Calculated properties

crystal  system  functional  remark  result
InGaZnO₄ in the amorphous phase  O atom (bonded to 1 In and 2 Ga; to 2 In and 2 Ga without the defect; 3.73 Å from the defect) at an O vacancy (charge +2; the missing O was bonded to 3 In and 1 Zn; nearest metals Zn at 1.7 Å, In at 2.2 Å, In at 2.3 Å, Ga at 3.1 Å and Ga at 3.3 Å)  r²SCAN  such values missed their lab check; a learned potential made the glass; includes a lasting rearrangement of the glass  C_Q(¹⁷O) -2.70 MHz; EFG tensor asymmetry 0.26
amorphous oxide with a metal composition of In:Ga:Zn = 3:1:1  O atom (bonded to 3 In and 1 Ga; 3.30 Å from the defect) at an O vacancy (charge +2; the missing O was bonded to 2 In and 2 Zn; nearest metals In at 2.2 Å, In at 2.3 Å, Zn at 2.4 Å, Zn at 2.8 Å and Zn at 3.0 Å)  HSE06 on r2SCAN geometries  such values missed their lab check; a learned potential made the glass; the sign means little, as η is near 1  C_Q(¹⁷O) -1.66 MHz
amorphous In-Zn mixed oxide with a molar In-to-Zn ratio of 1:1  O atom (bonded to 2 In and 2 Zn; 3.30 Å from the defect) (the higher in coupling of 2 such) at interstitial H (charge -1; as a hydroxyl; nearest metals In at 2.3 Å, In at 2.7 Å, Zn at 2.8 Å, In at 2.8 Å and Zn at 3.0 Å)  HSE06 on r2SCAN geometries  such values missed their lab check; a learned potential made the glass; it may ionize in a larger cell; metals trap two of the electrons, and in HSE06 such forms are almost never as stable as charge +1; includes a lasting rearrangement of the glass  C_Q(¹⁷O) 2.43 MHz
amorphous oxide with a metal composition of In:Ga:Zn = 1:2:1  O atom (bonded to 2 In, 1 Ga and 1 Zn; 2.81 Å from the defect) at an O vacancy holding one H (charge +1; as H on metal; the missing O was bonded to 1 In, 1 Ga and 1 Zn; nearest metals Ga at 1.8 Å, In at 2.1 Å, Zn at 2.5 Å, Ga at 2.8 Å and Zn at 3.4 Å)  LAK on r2SCAN geometries  such values missed their lab check; a learned potential made the glass  C_Q(¹⁷O) -2.02 MHz
amorphous In-Ga mixed oxide with a molar In-to-Ga ratio of 1:1  O atom (bonded to 1 In and 2 Ga; 3.28 Å from the defect) at an O vacancy (charge +2; the missing O was bonded to 2 In and 1 Ga; nearest metals In at 2.1 Å, In at 2.7 Å, Ga at 3.0 Å, Ga at 3.1 Å and Ga at 3.2 Å)  HSE06 on r2SCAN geometries  such values missed their lab check; a learned potential made the glass; includes a lasting rearrangement of the glass  C_Q(¹⁷O) 6.51 MHz
amorphous oxide with a metal composition of In:Ga:Zn = 3:1:2  O atom (neighbours Zn at 1.87 Å (which has 3 O), Ga at 1.87 Å (5 O), In at 2.08 Å (5 O); 2.66 Å from the defect) at an O vacancy holding one H (charge +1; as H on metal; the missing O was bonded to 3 In and 1 Zn; nearest metals Zn at 2.0 Å, In at 2.2 Å, In at 2.5 Å, In at 2.5 Å and In at 3.6 Å)  r²SCAN  such values missed their lab check; a learned potential made the glass  C_Q(¹⁷O) 5.61 MHz; EFG tensor asymmetry 0.61
amorphous oxide with a metal composition of In:Ga:Zn = 4:2:3  O atom (bonded to 3 In and 1 Ga; 3.26 Å from the defect) at an O vacancy holding one H (charge +1; as H on metal; the missing O was bonded to 2 In and 2 Zn; nearest metals In at 2.0 Å, Zn at 2.2 Å, In at 2.3 Å, Zn at 2.6 Å and In at 3.4 Å)  r²SCAN  such values missed their lab check; a learned potential made the glass  C_Q(¹⁷O) 2.89 MHz; EFG tensor asymmetry 0.88
amorphous Ga-Zn oxide (Ga:Zn = 1:5)  O atom (bonded to 2 Ga and 1 Zn; 3.04 Å from the defect) at an O vacancy holding two H (charge 0; as two H on metals; the missing O was bonded to 2 Ga and 1 Zn; nearest metals Ga at 1.7 Å, Zn at 1.9 Å, Ga at 2.9 Å, Zn at 3.4 Å and Zn at 3.6 Å)  r²SCAN  such values missed their lab check; a learned potential made the glass; includes a lasting rearrangement of the glass  C_Q(¹⁷O) 5.90 MHz; EFG tensor asymmetry 0.37
amorphous In-Ga mixed oxide with a molar In-to-Ga ratio of 1:2  O atom (bonded to 3 Ga at 1.88 to 1.89 Å), defect-free quenched configuration #1  HSE06 on r2SCAN geometries  such values missed their lab check; a learned potential made the glass  C_Q(¹⁷O) 6.57 MHz
amorphous oxide with a metal composition of In:Ga:Zn = 1:3:2  O atom (bonded to 2 In and 1 Ga; 3.19 Å from the defect) at an O vacancy (charge 0; the missing O was bonded to 1 In, 1 Ga and 1 Zn; nearest metals Zn at 1.5 Å, Ga at 1.6 Å, In at 2.5 Å, Ga at 3.1 Å and Ga at 3.1 Å)  HSE06 on r2SCAN geometries  such values missed their lab check; a learned potential made the glass  C_Q(¹⁷O) 5.21 MHz
amorphous In-Zn mixed oxide with a molar In-to-Zn ratio of 1:3  O atom (bonded to 1 In and 3 Zn; 3.04 Å from the defect) at interstitial H (charge +1; as a hydroxyl; nearest metals Zn at 2.1 Å, Zn at 2.4 Å, In at 2.6 Å, In at 2.7 Å and Zn at 2.7 Å)  r²SCAN  such values missed their lab check; a learned potential made the glass; includes a lasting rearrangement of the glass; the sign means little, as η is near 1  C_Q(¹⁷O) 1.22 MHz; EFG tensor asymmetry 0.96
amorphous In-Ga-Zn oxide (In:Ga:Zn = 2:2:1)  O atom (bonded to 1 In, 1 Ga and 2 Zn at 1.88 to 2.16 Å), defect-free, quenched sample 2  r²SCAN  such values missed their lab check; a learned potential made the glass  C_Q(¹⁷O) 2.10 MHz; EFG tensor asymmetry 0.56
amorphous In-Ga oxide (In:Ga = 1:5)  O atom (bonded to 3 Ga at 1.78 to 1.99 Å), defect-free, quenched sample 2  LAK on r2SCAN geometries  such values missed their lab check; a learned potential made the glass  C_Q(¹⁷O) 5.56 MHz
amorphous In-Ga mixed oxide with a molar In-to-Ga ratio of 3:1  O atom (bonded to 3 In; to 4 In without the defect; 2.40 Å from the defect) at an O vacancy (charge +2; the missing O was bonded to 3 In and 1 Ga; nearest metals In at 2.4 Å, In at 2.4 Å, In at 2.7 Å, Ga at 3.0 Å and Ga at 3.5 Å)  r²SCAN  such values missed their lab check; a learned potential made the glass; includes a lasting rearrangement of the glass  C_Q(¹⁷O) 5.49 MHz; EFG tensor asymmetry 0.54
amorphous Ga-Zn mixed oxide with a molar Ga-to-Zn ratio of 2:1  O atom (bonded to 2 Ga and 1 Zn; 3.31 Å from the defect) at an O vacancy holding one H (charge +1; as H on metal; the missing O was bonded to 3 Ga; nearest metals Ga at 1.8 Å, Ga at 2.0 Å, Ga at 2.3 Å, Ga at 3.3 Å and Zn at 3.4 Å)  HSE06 on r2SCAN geometries  such values missed their lab check; a learned potential made the glass  C_Q(¹⁷O) 5.37 MHz
amorphous Ga2O3  O atom (bonded to 3 Ga; 2.91 Å from the defect) at interstitial H (charge -1; as H on metal; nearest metals Ga at 1.6 Å, Ga at 2.1 Å, Ga at 2.8 Å, Ga at 2.8 Å and Ga at 3.5 Å)  LAK on r2SCAN geometries  such values missed their lab check; a learned potential made the glass; usually not the lowest form at this charge  C_Q(¹⁷O) 4.54 MHz